{"compound": "monoclinic MoNaO3F", "space_group": "P21/m", "system": "(0 1 0) surface, 7.4 Å thin film", "method": "MS2", "remark": "doubtful: it includes the strain energy of another functional's geometry", "surface energy [J m-2]": 0.4}
{"compound": "DyAsO4", "space_group": "I41/amd", "system": "(110) surface, 5.0 Å film", "method": "SOGGA", "ionization energy [eV]": 6.0}
{"compound": "Si7C4Ge3", "space_group": "P1", "system": "neutral Li interstitial, 28-atom cell, from the pure elements", "method": "r²SCAN", "E_form [eV]": 1.0}
{"compound": "tetragonal Pb3SeTe2", "space_group": "P4/nmm", "method": "r²SCAN", "ΔH_f [eV/atom]": -0.5}